Simulation summary

Ti3Pt4Bi4 (I-42m, tetragonal), (100)-plane biaxial strain: -1% by r²SCAN → strain energy per atom 1.993 meV atom⁻¹, half-trace of the in-plane stress tensor (compression negative) -1.330 GPa
FeNb2S6 (Cm), Cm order with 56% unlike pairs by r2SCAN+D3(BJ) → total magnetic moment per atom 0.06 μB/atom